First-principles data

Compound, System, Method, Remark, Gibbs energy of the product complex relative to the separated reactants (25 °C) [kJ/mol]
aqueous-phase hydrolysis of the Al-O linkage by water in the AlF₂(H₂O)-OAl(OH)₂(H₂O) cluster representing Al₂O₃, "pure-water hydrolysis, 3 explicit water molecules added", LC-ωPBE-D3(BJ)/SMD//B3LYP-D4, "this method missed its lab check; includes the metal's uptake of water; the metal may hold too few waters; forms with a further bridge, which can be much lower, were left out", -25.5